Relaxed structures from a DFT study of these cases:
- N on O's site with added H near the interface of amorphous Al2O3 on amorphous InGa3Zn2O8
- N on O's site near the interface of amorphous Al2O3 on amorphous InGa3Zn2O8

They can include metastable forms and reference structures, such as a clean host or a free molecule. Learned potentials proposed many of the starting structures, and made any amorphous part.

A periodic cell (Al52Ga30HIn10NO157Zn20, charge +6), relaxed in r2SCAN:
271
Lattice="11 0 0 0 11 0 0 0 25.3497" pbc="T T T"
Ga 8.495 3.989 0.059
In 2.569 3.562 0.197
Ga 5.315 5.035 0.274
Zn 3.804 0.747 0.769
O 7.617 9.013 0.892
O 9.045 5.537 0.964
Ga 9.442 9.077 1.011
Zn 8.153 1.089 1.107
O 5.891 3.265 1.105
O 6.235 6.535 1.101
Ga 3.111 7.097 1.056
O 3.676 5.334 1.193
O 1.406 7.78 1.21
In 0.03 6.18 1.265
Zn 0.046 2.7 1.448
O 9.063 2.829 1.443
O 3.105 2.361 1.783
Zn 1.268 10.395 1.837
O 9.375 10.725 1.89
O 3.173 10.426 1.998
O 6.691 0.722 2.342
O 9.861 7.813 2.333
O 0.683 1.201 2.539
O 0.225 4.425 2.509
O 4.142 7.766 2.477
Zn 8.38 6.488 2.578
Ga 5.956 2.375 2.691
Ga 5.718 6.898 2.861
In 7.219 9.832 3.056
Zn 9.213 3.678 3.17
Ga 2.324 1.815 3.345
Ga 3.834 9.413 3.303
Ga 10.2 0.391 3.482
O 7.19 7.79 3.457
O 0.447 9.905 3.719
O 4.581 2.56 3.948
O 7.26 2.974 3.909
O 0.989 6.795 3.937
Ga 10.797 8.16 3.866
Zn 4.115 4.417 3.951
Ga 0.999 4.893 4.113
O 8.856 5.329 4.123
O 5.665 5.518 4.094
O 5.4 9.817 4.172
O 9.726 2.007 4.341
O 1.61 3.06 4.475
O 2.971 0.547 4.595
O 8.589 10.764 4.555
Ga 7.869 1.557 5.033
O 2.779 5.266 4.988
O 3.161 8.785 4.98
Zn 1.781 10.155 5.23
In 7.249 4.629 5.278
Ga 4.506 1.304 5.361
Zn 2.297 7.109 5.434
O 9.809 8.041 5.376
H 5.21 6.603 5.491
O 0.122 4.778 5.832
Zn 9.747 6.179 5.824
Ga 5.023 9.005 5.822
O 6.25 0.963 5.852
Zn 10.288 3.023 5.917
O 5.154 7.188 6.277
O 8.297 2.918 6.375
In 2.185 3.75 6.375
In 9.007 9.676 6.391
O 6.917 9.149 6.616
O 0.58 10.121 6.74
O 3.679 2.293 6.758
O 5.226 4.418 6.756
O 8.063 5.767 6.907
O 4.556 10.261 7.127
O 1.526 7.278 7.232
O 0.724 2.494 7.279
Zn 6.929 7.321 7.266
Ga 6.412 10.783 7.504
Zn 1.261 0.653 7.586
O 8.285 0.228 7.695
N 4.746 4.84 7.79
O 3.48 5.051 7.802
Ga 0.538 8.64 7.931
O 9.708 8.514 8.028
In 7.907 2.236 8.318
Ga 4.167 1.772 8.428
O 5.941 1.362 8.598
Zn 2.656 6.79 8.668
O 2.895 0.449 8.763
Zn 8.448 5.276 8.827
O 4.074 7.998 8.972
Ga 3.962 9.829 8.984
Ga 0.135 2.753 9.052
O 9.491 3.481 9.133
O 7.337 7.233 9.216
O 10.998 0.899 9.286
O 5.798 9.959 9.549
O 7.111 3.897 9.602
Ga 9.022 7.965 9.62
O 1.014 9.085 9.672
O 4.127 3.055 9.782
O 1.388 3.833 9.828
Ga 5.415 4.38 9.81
O 9.746 6.299 9.935
Ga 9.638 0.116 10.287
In 5.694 7.935 10.314
Zn 1.571 10.939 10.253
O 8.166 1.252 10.372
Zn 6.28 0.539 10.532
O 1.916 6.52 10.499
O 4.933 5.878 10.647
O 9.102 9.412 10.748
O 3.171 9.775 10.921
Ga 2.673 3.084 10.961
In 0.155 5.244 10.953
In 8.556 3.083 11.335
Ga 1.893 8.374 11.266
O 2.218 1.421 11.468
Ga 3.365 5.98 11.59
O 10.54 3.328 11.84
O 10.774 10.996 11.823
O 5.281 1.105 12.046
O 3.167 4.291 12.243
O 8.237 4.909 12.263
O 6.169 7.883 12.284
Zn 3.712 0.037 12.354
Zn 7.726 6.689 12.534
O 3.158 7.516 12.54
O 0.493 8.214 12.587
Ga 9.96 9.382 12.571
Ga 1.017 0.938 12.838
O 0.393 5.409 13.031
O 8.561 8.325 13.203
O 8.249 1.742 13.326
Ga 6.346 1.609 13.488
O 6.269 3.535 13.476
Al 10.864 3.796 13.59
O 2.175 10.718 13.552
Zn 4.512 4.277 13.702
Ga 6.831 8.92 13.674
O 0.824 2.33 13.948
Al 7.813 4.329 13.899
Al 0.628 6.91 13.863
O 6.454 10.648 14.07
Al 3.547 7.419 14.271
O 9.961 10.338 14.273
O 4.698 6.104 14.412
O 9.378 3.819 14.577
O 7.583 5.894 14.718
Ga 9.241 1.009 14.772
O 2.085 6.533 14.83
O 10.411 7.298 15.034
O 3.521 9.036 14.992
O 6.257 8.047 15.213
O 5.595 1.726 15.288
O 3.439 3.729 15.289
Al 2.269 10.353 15.306
Al 10.207 9.06 15.518
O 0.709 4.106 15.681
Al 2.267 4.999 15.738
Al 5.902 6.291 15.716
Al 6.345 0.217 15.76
Al 1.19 2.306 15.782
Al 8.86 6.683 15.801
O 2.353 1.01 15.952
O 8.069 0.429 16.116
O 10.418 1.84 16.071
O 0.787 9.618 16.056
Al 4.819 3.065 16.216
O 8.703 8.48 16.208
Al 9.867 3.623 16.414
O 5.892 4.514 16.471
Al 4.251 9.056 16.623
O 9.191 5.265 16.836
Al 7.037 8.585 16.766
O 5.76 9.927 16.752
O 8.161 2.987 16.995
O 4.36 7.349 16.979
O 7.128 6.642 17.139
Al 7.486 4.611 17.325
O 3.019 10.109 17.296
O 2.553 5.265 17.447
Al 8.207 1.361 17.634
O 4.377 2.165 17.646
O 1.615 2.561 17.718
Al 2.825 1.026 17.824
Al 1.241 9.571 17.823
Al 3.071 6.849 18.092
O 1.659 7.894 18.202
O 10.458 3.498 18.293
O 6.697 0.771 18.351
Al 1.365 4.298 18.432
O 7.264 8.783 18.495
O 10.551 9.141 18.506
O 1.195 0.221 18.61
Al 0.122 1.802 18.631
O 9.547 0.846 18.67
O 0.354 5.698 18.835
Al 7.555 7.054 18.907
Al 5.242 1.665 19.137
O 7.772 4.77 19.071
Al 9.669 5.068 19.13
Al 0.019 7.457 19.092
O 9.252 6.876 19.186
Al 6.613 10.214 19.404
O 3.632 0.844 19.546
Al 9.65 10.254 19.535
O 3.693 6.786 19.725
O 5.076 9.324 19.798
O 6.205 6.515 19.902
O 2.272 4.202 20.026
O 6.04 3.015 20.096
O 0.782 1.909 20.326
Al 6.4 4.803 20.381
O 8.115 10.093 20.418
Al 1.282 0.176 20.584
O 5.86 0.532 20.61
Al 5.134 7.762 20.672
O 2.409 9.787 20.745
Al 4.103 10.501 20.702
Al 3.203 5.523 20.804
O 0.429 7.516 20.817
O 9.957 4.745 20.901
O 10.712 10.445 20.909
Al 1.683 3.054 21.252
Al 6.643 1.901 21.387
O 4.718 4.857 21.476
Al 2.002 8.13 21.619
Al 0.349 5.829 21.655
O 8.346 2.172 21.889
O 7.393 4.896 21.912
O 2.105 6.239 21.938
O 6.474 8.165 21.872
Al 8.902 3.916 22.049
O 3.864 8.047 21.984
Al 7.735 9.325 21.976
O 3.179 2.504 22.076
O 0.87 4.019 22.418
O 1.414 0.548 22.541
Al 4.48 3.55 22.623
O 9.297 8.829 22.632
Al 10.72 9.942 22.581
O 4.294 10.812 22.569
O 5.83 2.445 22.839
Al 3.063 0.982 22.999
O 7.287 10.786 23.009
O 1.06 8.834 23.061
O 10.537 6.089 23.228
Al 6.858 5.802 23.335
Al 8.536 1.085 23.35
O 10.103 0.331 23.627
Al 4.398 7.85 23.62
Al 9.552 7.43 23.677
O 9.407 3.858 23.761
Al 5.652 10.617 23.767
Al 0.124 4.309 23.951
O 5.321 6.384 24.01
O 7.877 7.035 24.114
Al 0.797 0.889 24.309
O 4.344 3.74 24.392
O 5.561 8.969 24.436
O 6.869 4.42 24.548
O 2.624 1.344 24.635
O 7.778 1.881 24.731
Al 6.035 2.526 24.704
O 3.027 7.949 24.728
Al 1.277 8.63 24.844
O 0.454 2.587 24.903
O 5.335 0.863 24.962
O 10.38 8.171 25.058
O 1.128 5.058 25.201
Al 6.725 7.845 25.263
O 0.953 10.35 25.314

A periodic cell (Al52Ga30HIn10NO157Zn20, charge +4), relaxed in r2SCAN:
271
Lattice="11 0 0 0 11 0 0 0 25.3497" pbc="T T T"
Ga 8.477 4.046 0.088
In 2.573 3.607 0.23
Ga 5.297 5.064 0.24
Zn 3.787 0.777 0.769
O 7.626 9.078 0.861
O 9.031 5.581 1.003
O 6.207 6.577 1.045
Ga 3.105 7.15 1.042
Ga 9.449 9.112 1.025
Zn 8.131 1.142 1.132
O 5.869 3.293 1.105
O 3.644 5.391 1.059
O 1.383 7.776 1.187
In 0.034 6.172 1.345
Zn 0.033 2.725 1.486
O 9.044 2.877 1.453
O 3.098 2.367 1.79
Zn 1.284 10.485 1.841
O 3.183 10.352 1.871
O 9.369 10.77 1.892
O 6.647 0.775 2.331
O 9.849 7.842 2.345
O 4.138 7.797 2.453
O 0.705 1.246 2.579
O 0.242 4.418 2.566
Ga 5.903 2.436 2.72
Zn 8.379 6.513 2.665
Ga 5.696 6.904 2.816
In 7.204 9.889 3.04
Zn 9.148 3.692 3.211
Ga 3.827 9.462 3.269
Ga 2.352 1.925 3.407
O 7.15 7.851 3.401
Ga 10.199 0.408 3.491
O 0.434 9.921 3.696
O 7.229 2.979 3.931
O 0.989 6.798 3.906
Ga 10.81 8.172 3.872
O 4.539 2.56 4.011
O 5.732 5.551 4.032
O 5.384 9.907 4.148
Ga 1.037 4.889 4.173
O 8.803 5.328 4.173
O 9.713 2.017 4.314
O 2.991 0.508 4.495
O 1.598 3.059 4.618
Zn 4.341 4.393 4.58
O 8.576 10.765 4.564
O 3.149 8.818 4.912
Ga 7.864 1.562 5.042
O 2.757 5.303 5.026
Zn 1.766 10.147 5.185
H 5.24 6.669 5.316
Ga 4.506 1.23 5.365
In 7.193 4.606 5.397
Zn 2.327 7.146 5.431
O 9.816 8.062 5.373
Zn 9.722 6.193 5.834
Ga 5.02 9.056 5.779
O 6.255 0.952 5.874
Zn 10.374 3.004 5.885
O 0.114 4.821 5.868
O 5.062 7.237 6.099
O 8.369 2.897 6.358
In 8.908 9.614 6.407
In 2.212 3.882 6.549
O 5.361 4.144 6.559
O 6.854 9.091 6.664
O 3.46 2.058 6.764
O 0.778 10.27 6.803
O 8.063 5.837 6.918
O 4.531 10.282 7.105
O 1.577 7.402 7.218
Zn 1.743 0.822 7.315
O 0.748 2.509 7.285
Zn 6.648 7.178 7.321
N 5.027 5.011 7.643
Ga 6.397 10.747 7.551
O 8.259 0.196 7.703
O 3.537 5.056 7.751
Ga 0.628 8.774 7.941
O 9.794 8.589 8.032
In 7.912 2.229 8.263
Ga 4.224 1.837 8.416
Zn 2.843 6.725 8.481
O 5.969 1.37 8.595
Zn 8.469 5.319 8.765
O 3.001 0.474 8.858
O 4.145 8.023 8.943
Ga 0.148 2.68 9.039
Ga 3.995 9.844 9.016
O 9.525 3.485 9.051
O 7.369 7.282 9.196
O 10.976 0.883 9.358
Ga 5.386 4.451 9.449
O 7.138 3.932 9.521
O 5.837 9.98 9.549
Ga 9.062 7.994 9.588
O 1.006 9.127 9.726
O 4.185 3.044 9.797
O 1.413 3.791 9.788
O 9.736 6.299 9.955
Zn 1.573 10.976 10.184
In 5.734 7.924 10.318
Ga 9.628 0.155 10.366
O 8.151 1.292 10.425
O 1.986 6.541 10.4
Zn 6.276 0.583 10.535
O 5.006 5.849 10.57
In 0.262 5.273 10.844
O 9.117 9.418 10.769
Ga 2.72 3.071 10.921
O 3.21 9.745 10.932
In 8.54 3.26 11.081
Ga 1.924 8.354 11.229
O 2.213 1.421 11.469
Ga 3.435 5.971 11.482
O 10.508 3.328 11.732
O 10.687 0.049 11.945
O 5.278 1.048 12.086
O 3.135 4.313 12.201
Zn 3.677 0.021 12.343
O 8.201 4.814 12.334
O 6.171 7.837 12.302
O 3.164 7.455 12.522
Zn 7.68 6.58 12.602
O 0.524 8.216 12.581
Ga 9.964 9.353 12.582
Ga 1.01 0.989 12.84
O 0.421 5.403 12.948
O 8.586 8.238 13.2
Al 10.819 3.802 13.429
Ga 6.298 1.607 13.525
O 6.167 3.508 13.548
O 8.186 1.982 13.638
O 2.144 10.749 13.567
Zn 4.43 4.263 13.672
Ga 6.875 8.879 13.664
Al 0.658 6.883 13.818
O 0.854 2.431 13.932
Al 7.847 4.062 13.926
O 6.578 10.622 14.07
Al 3.552 7.394 14.254
O 9.882 10.291 14.318
O 4.675 6.061 14.441
O 9.516 3.941 14.609
O 7.591 5.738 14.738
O 2.088 6.511 14.83
Ga 9.245 0.983 14.853
O 10.44 7.25 15.002
O 3.507 9.024 14.977
O 6.288 7.963 15.18
O 5.559 1.631 15.323
O 3.405 3.689 15.31
Al 2.248 10.351 15.306
Al 10.189 9 15.526
Al 5.966 6.187 15.649
Al 8.908 6.585 15.732
Al 6.391 0.158 15.764
Al 1.22 2.347 15.775
Al 2.3 5.014 15.789
O 0.762 4.123 15.913
O 2.331 1.01 15.957
O 10.456 1.844 16.071
O 0.768 9.594 16.055
O 8.094 0.371 16.193
Al 4.806 3.015 16.205
O 8.704 8.358 16.214
Al 9.927 3.641 16.425
O 5.885 4.444 16.474
Al 4.229 9.056 16.617
O 5.774 9.862 16.722
Al 7.02 8.479 16.759
O 9.195 5.257 16.889
O 8.182 2.971 16.971
O 4.329 7.385 17.023
O 7.064 6.573 17.161
Al 7.479 4.588 17.322
O 3.001 10.115 17.285
O 2.611 5.271 17.497
Al 8.195 1.362 17.663
O 4.363 2.145 17.657
Al 2.809 1.02 17.832
O 1.629 2.53 17.781
Al 1.22 9.561 17.821
Al 3.068 6.87 18.124
O 1.644 7.899 18.227
O 10.448 3.475 18.328
O 6.677 0.75 18.355
Al 1.348 4.297 18.391
O 7.244 8.738 18.488
O 10.523 9.125 18.5
O 1.176 0.196 18.629
Al 0.122 1.795 18.65
O 9.54 0.847 18.692
O 0.325 5.7 18.769
Al 7.532 7.01 18.912
Al 5.225 1.64 19.143
O 7.756 4.742 19.077
Al 9.659 5.056 19.122
Al 10.996 7.441 19.094
O 9.227 6.86 19.229
Al 6.598 10.179 19.386
Al 9.641 10.246 19.532
O 3.616 0.825 19.556
O 3.666 6.797 19.765
O 5.054 9.311 19.788
O 6.178 6.488 19.913
O 2.205 4.223 20.039
O 6.035 2.985 20.095
O 0.764 1.885 20.354
Al 6.377 4.776 20.381
O 8.101 10.085 20.4
Al 1.27 0.158 20.588
O 5.847 0.507 20.614
Al 5.118 7.752 20.672
Al 4.092 10.486 20.712
Al 3.175 5.513 20.817
O 0.437 7.48 20.812
O 2.396 9.776 20.757
O 9.96 4.736 20.904
O 10.7 10.422 20.909
Al 1.651 3.056 21.257
Al 6.637 1.875 21.389
O 4.69 4.816 21.451
Al 1.994 8.119 21.631
Al 0.344 5.816 21.685
O 6.471 8.171 21.847
O 8.337 2.173 21.892
O 7.378 4.893 21.908
O 2.103 6.229 21.98
O 3.857 8.063 21.987
Al 7.726 9.332 21.966
O 3.15 2.488 22.068
Al 8.889 3.921 22.053
O 0.85 4.006 22.448
O 1.385 0.52 22.56
Al 4.461 3.525 22.617
O 9.285 8.838 22.627
Al 10.712 9.955 22.592
O 4.272 10.815 22.575
O 5.822 2.438 22.832
Al 3.031 0.974 23.009
O 7.268 10.797 22.993
O 1.037 8.825 23.063
O 10.514 6.093 23.238
Al 6.844 5.813 23.323
Al 8.514 1.095 23.365
O 10.078 0.339 23.628
Al 4.385 7.851 23.621
Al 9.544 7.445 23.685
O 9.373 3.872 23.773
Al 5.636 10.624 23.765
O 5.279 6.357 23.936
Al 0.095 4.278 23.984
O 7.861 7.049 24.102
Al 0.768 0.9 24.327
O 4.338 3.71 24.381
O 5.565 8.966 24.416
O 6.86 4.439 24.546
O 2.591 1.365 24.636
O 7.751 1.884 24.737
Al 6.013 2.535 24.712
O 3.015 8.004 24.716
O 0.4 2.579 24.924
Al 1.251 8.646 24.854
O 5.312 0.87 24.952
O 10.357 8.21 25.054
O 1.072 5.041 25.236
Al 6.748 7.889 25.266
O 0.915 10.367 25.322

A periodic cell (Al52Ga30HIn10NO157Zn20, charge +6), relaxed in HSE06:
271
Lattice="11 0 0 0 11 0 0 0 25.3497" pbc="T T T"
Ga 8.478 3.943 0.032
In 2.487 3.636 0.188
Ga 5.299 5.015 0.228
O 0.473 10.132 0.223
O 7.817 9.048 0.745
Zn 3.808 0.702 0.766
O 8.953 5.509 0.938
Ga 9.671 9.2 0.894
O 6.197 6.58 0.991
Ga 3.117 7.078 1.008
Zn 8.121 1.081 1.115
O 5.881 3.247 1.089
O 3.639 5.321 1.086
In 10.921 6.186 1.107
O 1.407 7.679 1.194
Zn 0.032 2.647 1.44
O 9.067 2.802 1.417
O 3.075 2.329 1.661
Zn 1.307 10.496 1.908
O 9.315 10.747 2.007
O 3.172 10.549 2.213
O 6.645 0.717 2.318
O 9.917 7.86 2.266
O 0.138 4.449 2.405
O 4.151 7.728 2.426
Zn 8.412 6.543 2.521
O 0.732 1.283 2.692
Ga 5.944 2.387 2.691
Ga 5.733 6.849 2.791
In 7.306 9.859 2.999
Zn 9.139 3.66 3.142
Ga 2.445 1.93 3.34
O 7.182 7.814 3.328
Ga 3.917 9.334 3.279
Ga 10.201 0.436 3.54
O 0.434 9.914 3.724
O 5.71 5.329 3.815
Ga 10.827 8.156 3.808
O 4.535 2.505 3.915
O 7.254 2.956 3.919
Ga 0.837 4.955 3.985
O 1.057 6.793 3.983
Zn 4.01 4.479 4.053
O 8.86 5.353 4.08
O 5.46 9.804 4.14
O 2.115 3.584 4.222
O 9.755 2.066 4.382
O 8.591 10.818 4.602
O 2.77 0.808 4.874
O 3.206 8.812 4.955
Ga 7.863 1.582 5.083
Zn 1.794 10.12 5.143
In 7.208 4.703 5.201
O 9.861 8.079 5.343
Ga 4.49 1.385 5.416
O 3.234 5.549 5.492
Zn 2.247 7.188 5.524
O 0.15 4.786 5.735
Zn 9.725 6.215 5.773
Ga 5.08 9.015 5.796
O 6.219 1.007 5.872
Zn 10.247 3.063 5.996
H 4.612 6.544 5.958
O 5.313 7.205 6.153
O 8.275 2.977 6.372
In 2.227 3.997 6.397
In 8.993 9.676 6.383
O 6.941 9.154 6.623
O 8.088 5.787 6.846
O 0.835 10.299 6.805
O 3.625 2.348 6.856
O 5.293 4.431 6.97
Zn 1.869 0.89 7.136
O 4.593 10.255 7.115
O 0.833 2.59 7.192
Zn 6.935 7.321 7.285
O 1.534 7.404 7.321
Ga 6.426 10.803 7.5
O 8.28 0.283 7.604
N 4.806 4.856 7.989
O 3.558 5.035 8.046
O 9.796 8.648 8.031
Ga 0.628 8.857 7.966
In 7.946 2.245 8.299
Ga 4.27 1.876 8.515
O 6.011 1.393 8.615
Zn 2.696 6.89 8.716
O 3.049 0.503 8.771
Zn 8.525 5.316 8.759
Ga 0.226 2.71 8.978
O 9.574 3.476 9.029
O 4.19 8.015 8.974
Ga 4.061 9.85 8.998
O 7.433 7.265 9.204
O 0.026 0.929 9.339
O 5.894 9.982 9.534
O 7.195 3.946 9.573
Ga 9.127 8.002 9.605
O 1.435 3.83 9.794
O 1.032 9.156 9.75
O 4.252 3.074 9.923
O 9.825 6.308 9.901
Ga 5.521 4.425 9.951
Zn 1.647 0.02 10.115
In 5.8 7.96 10.318
Ga 9.709 0.157 10.361
O 8.227 1.299 10.401
O 1.997 6.587 10.543
Zn 6.366 0.545 10.558
O 5.018 5.921 10.762
O 9.156 9.431 10.764
In 0.272 5.293 10.925
O 3.242 9.779 10.9
Ga 2.696 3.117 10.97
In 8.67 3.205 11.149
Ga 1.933 8.443 11.321
O 2.236 1.44 11.445
Ga 3.431 6.051 11.667
O 10.586 3.414 11.821
O 10.69 0.068 11.955
O 5.338 1.015 12.082
O 3.136 4.343 12.243
Zn 3.723 0.02 12.347
O 8.117 4.795 12.269
O 6.21 7.891 12.287
Zn 7.69 6.593 12.636
O 3.146 7.553 12.643
O 0.523 8.271 12.618
Ga 9.957 9.383 12.612
Ga 1.041 0.977 12.817
O 0.45 5.464 13.005
O 8.589 8.26 13.215
O 6.147 3.484 13.538
O 2.177 10.745 13.541
Ga 6.307 1.581 13.551
O 8.187 1.967 13.584
Al 10.918 3.854 13.58
Zn 4.417 4.234 13.736
Ga 6.878 8.892 13.691
O 0.868 2.375 13.929
Al 7.824 4.057 13.879
Al 0.691 6.948 13.862
O 6.565 10.621 14.116
O 9.87 10.317 14.332
O 4.675 6.061 14.407
Al 3.573 7.429 14.381
O 9.465 3.924 14.582
O 7.6 5.756 14.687
Ga 9.236 1.01 14.848
O 2.095 6.544 14.892
O 10.443 7.29 15.018
O 3.524 9.086 15.015
O 6.256 7.948 15.177
O 5.554 1.624 15.338
Al 2.243 10.361 15.286
O 3.39 3.708 15.366
Al 10.163 9.028 15.544
Al 5.984 6.16 15.591
O 0.713 4.122 15.677
Al 8.91 6.608 15.697
Al 6.377 0.152 15.813
Al 1.22 2.339 15.765
Al 2.245 5.013 15.796
O 2.334 1.003 15.956
O 0.765 9.604 16.031
O 10.448 1.87 16.077
O 8.086 0.41 16.187
Al 4.802 3.004 16.219
O 8.666 8.362 16.195
Al 9.908 3.661 16.384
O 5.897 4.428 16.421
Al 4.199 9.073 16.672
O 9.206 5.285 16.848
Al 6.992 8.436 16.768
O 5.768 9.832 16.754
O 8.199 3.004 16.991
O 4.193 7.374 16.964
O 7.025 6.543 17.136
Al 7.475 4.612 17.289
O 2.968 10.113 17.338
O 2.397 5.296 17.512
Al 8.162 1.39 17.655
O 4.346 2.146 17.663
O 1.607 2.557 17.726
Al 2.791 1.023 17.826
Al 1.185 9.574 17.796
Al 2.979 6.869 18.116
O 1.538 7.881 18.219
O 6.647 0.738 18.316
O 10.512 3.585 18.281
O 10.464 9.172 18.447
Al 1.357 4.263 18.547
O 7.205 8.658 18.501
O 1.137 0.214 18.589
Al 0.108 1.818 18.592
O 9.517 0.918 18.674
Al 7.509 6.925 18.911
O 7.713 4.793 19.044
Al 5.207 1.628 19.138
O 9.249 6.822 19.134
Al 10.947 7.521 19.129
Al 9.624 5.023 19.156
O 0.418 5.666 19.317
Al 6.557 10.139 19.339
Al 9.605 10.304 19.485
O 3.581 0.841 19.55
O 3.684 6.742 19.704
O 4.989 9.295 19.716
O 2.378 4.074 20.038
O 6.176 6.463 19.98
O 6.047 2.949 20.096
O 0.765 1.904 20.292
O 8.071 10.108 20.339
Al 6.336 4.736 20.406
Al 1.23 0.168 20.527
O 5.814 0.476 20.573
Al 5.088 7.758 20.644
Al 4.075 10.483 20.668
Al 3.186 5.484 20.794
O 0.325 7.701 20.834
O 2.368 9.8 20.756
O 9.808 4.632 20.884
O 10.647 10.475 20.857
Al 1.699 2.977 21.265
Al 0.285 5.843 21.322
Al 6.613 1.815 21.395
O 4.645 4.734 21.488
Al 1.946 8.139 21.622
O 2.002 6.263 21.789
O 6.406 8.278 21.804
O 8.31 2.113 21.909
O 7.327 4.82 21.923
Al 7.708 9.371 21.914
O 3.816 8.003 21.97
Al 8.826 3.843 22.067
O 3.08 2.338 22.218
O 0.863 4.027 22.308
O 1.248 0.473 22.524
Al 10.729 9.985 22.526
O 4.274 10.729 22.524
Al 4.408 3.419 22.634
O 9.263 8.892 22.61
O 5.801 2.383 22.834
Al 2.926 0.724 23.018
O 10.469 6.117 22.959
O 7.24 10.803 22.962
O 1.04 8.87 23.106
Al 6.797 5.736 23.324
Al 8.493 1.052 23.367
Al 9.511 7.425 23.541
Al 4.395 7.819 23.597
O 10.04 0.284 23.681
Al 0.071 4.575 23.709
Al 5.617 10.573 23.726
O 9.447 3.849 23.759
O 5.23 6.285 23.908
O 7.841 7.001 24
Al 0.714 0.722 24.399
O 4.276 3.621 24.401
O 5.58 8.922 24.417
O 6.84 4.375 24.529
O 2.508 0.559 24.678
O 7.754 1.875 24.732
Al 5.99 2.479 24.703
O 3.013 7.963 24.71
O 5.311 0.813 24.933
Al 1.215 8.525 24.86
O 0.676 2.405 25.009
O 10.387 7.91 24.996
O 1.026 5.064 25.078
Al 6.831 7.886 25.226
